RbNiP3O9 (R3): calculated and measured properties

Lattice constant c. Calculations give 7.258 Å with PBE. Measurements give 7.138 Å (rhombohedral).

Lattice constant a. Calculations give 10.28 Å with PBE. Measurements give 10.161 Å (rhombohedral).